Simulation summary

1. diffusion of the interstitial C along the (011) twin boundary in C54 TiSi2, with a the shortest axis and c the longest: RPBE (remark: not checked against measurements) segregation energy from the same defect in bulk TiSi2 (negative if bound) -0.13 eV
2. near-interface In vacancy at HfO₂ on In-terminated InAs(001), 6.7 Å into the InAs from interface 2, the lower cation-terminated (001) face of InAs against HfO2, at a site bonded to 4 As: DFT (r2SCAN) (remark: one site in one model; a broken-symmetry spin state; the same calculation in HSE06 missed its lab check) effective correlation energy U (charge -2) 0.34 eV
3. Si (silicon) in Fd-3m, #227, interstitial tantalum atom at a 90° Shockley partial dislocation, Burgers vector 1/6⟨112⟩, line along ⟨110⟩, glide plane (111), core structure: glide set, with the single-period reconstruction, one defect per 15.4 Å of line: DFT (r2SCAN) distance from Ta to its nearest atom (at the core, charge 0) 2.38 Å, Löwdin charge of Ta (at the core, charge 0) 0.17 e, Hirshfeld moment of Ta (at the core, charge 0) 0.47 μB, distance of its best site from the core's centre (charge 0) 1.1 Å, excess Voronoi volume of its best site in the clean core (charge 0) 2.1 %
4. HfB₂ (hafnium diboride) in P6/mmm, #191, substitutional Pt on the B site, chemical potentials bounded by the elemental phases or spontaneous vacancy formation, competing compounds not considered: RPBE on r2SCAN geometries (remark: not checked against measurements; may not be converged with the cell's size) solution energy (Hf-rich, Pt from bulk Pt) 2.31 eV, solution energy (B-rich, Pt from bulk Pt) 3.78 eV